Simulation summary

r2SCAN on r2SCAN+rVV10 geometries gives a surface O atom (bonded to H and Si; 0.8 Å below the adsorbate-free surface's top heavy atom) beside reacted hexafluoroacetylacetone (enol) (split into C5HF6O2 (on Si) and H (on O)) on dried amorphous SiO2, with strained, exposed Si and 1.4 free OH per nm² (coverage 0.69 per nm²) (remark: one small patch, and a learned potential made the glass; the surface is metastable, as it has a lower form; other products may be lower) a Q_Bader of O (ground state) of -1.49 e and a Bader charge on core-ionised O, counting the hole's positive charge of -0.90 e.